At the DFT (r2SCAN) level, Lu$_6$Nb$_3$C$_8$ (P$\bar{3}$1m) shows a formation energy per atom of -0.59 eV/atom.

At the r2SCAN+rVV10 level, HgIn$_4$Te$_7$ (C2) shows a total magnetic moment per atom of 0.00 μB per atom.

At the DFT (r2SCAN) level, the (331) surface of C15 HfW2 (Fd-3m) shows a surface formation energy of 3.41 J/m^2.

At the hybrid DFT (HSE06) level, Hg$_9$O$_2$F$_{14}$ (P$\bar{3}$) shows a theoretical minimum vertical gap between the valence and conduction bands of 2.19 eV.

According to r2SCAN+rVV10, Rb$_3$SbTe$_4$ (I$\bar{4}$3m) has a V/N of 41.3 Å3/atom.

At the DFT (r2SCAN) level, SrYGa$_2$As$_3$ (P3m1) shows a theoretical bandgap energy of 0.18 eV.

At the DFT (r2SCAN) level, HfNiPd (P4/nmm) shows a G of 34 GPa and a modulus of elasticity of 95 GPa.

According to DFT (r2SCAN), MnNi$_2$CdSn (P3m1) has a B$_0$ of 111 GPa.